DFT results

1. sodium cyanide (space group R3m): DFT (r2SCAN) conduction-band effective mass 1.01 mₑ
2. CaPbSn2Te4 (space group Cmmm): DFT (PBEsol) cell volume per atom 32.0 Å^3/atom
3. Sn5SSe3Te (space group R3m), at 1 GPa: DFT (PBEsol) cell volume per atom 26.2 Å^3/atom
4. Bi2O2ClBr, sheet, -1% biaxial strain in its plane: DFT (PBEsol) strain-induced change in total energy 2.207 meV atom⁻¹, average in-plane stress σ2D (+ tensile, − compressive) -1.367 N/m